DFT results

B3LYP-D4/C-PCM with no outer waters predicts that aqueous [VO2(H3SiO4)(OH)]⁻ (tetrahedral, singlet, ligand bound by 1 O, protonated at O ×3; ligand, in any protonation state: silicate) has a V–ligand bond length (O donor) of 1.835 Å, a shortest bond length from V to oxo of 1.624 Å, a longest bond length from V to oxo of 1.635 Å and a r(V-OH) of 1.816 Å.